First-principles data

HfTa<sub>3</sub>N<sub>6</sub>(20-1) slab in P2<sub>1</sub>/m | r2SCAN meta-GGA | electron work function 4.0 eV
Hf<sub>5</sub>Sb<sub>3</sub>(10-12) slab in P6<sub>3</sub>/mcm | r2SCAN meta-GGA | electron work function 3.9 eV
Ta3GaN in Cmcm, (130) surface | r2SCAN meta-GGA | electron work function 4.2 eV
Y<sub>2</sub>Ni<sub>4</sub>Ga<sub>3</sub>(150) slab in Cmce, nonmagnetic calculation | r2SCAN meta-GGA | electron work function 3.6 eV
TiNb<sub>3</sub>SiS<sub>4</sub>(210) slab in I4/mcm | r2SCAN meta-GGA | electron work function 5.4 eV
Ta<sub>3</sub>VNi<sub>2</sub>(110) slab in Fmm2 | r2SCAN meta-GGA | electron work function 4.3 eV
ScHfN<sub>2</sub>(01-13) slab in P-3m1 | r2SCAN meta-GGA | electron work function 3.0 eV
Ir<sub>2</sub>Si(0001) slab in P-3m1 | r2SCAN+rVV10 | electron work function 4.5 eV
C54 titanium digermanide(001) slab | DFT-LDA | electron work function 4.3 eV
BaHf<sub>6</sub>N<sub>9</sub>(0001) slab in P-31m | r2SCAN meta-GGA | electron work function 2.8 eV
TiTaN3 in Cmcm, (041) surface | DFT (PBEsol) | electron work function 5.1 eV
ZrIr<sub>2</sub>Zn(010) slab in Cmcm | r2SCAN meta-GGA | electron work function 4.5 eV
Ca<sub>3</sub>NTe(100) slab in Pm-3m | r2SCAN meta-GGA | electron work function 2.5 eV
SmPd2Pb in P63/mmc, (10-12) surface | r2SCAN meta-GGA | electron work function 3.7 eV
CdSnBi<sub>2</sub>(110) slab in I-42d | r2SCAN+rVV10 | electron work function 4.3 eV
Zr2NbGe2 in Immm, (211) surface | r2SCAN meta-GGA | electron work function 4.2 eV